Simulation summary

HfCl4 adsorbed on GaAs(100)-(2×2), ending in As-S pairs, coverage 0.78 per nm², intact; r2SCAN+rVV10; shortest bond from adsorbate Hf to surface S 2.92 Å; largest change in Hf-Cl bond length on adsorption 0.051 Å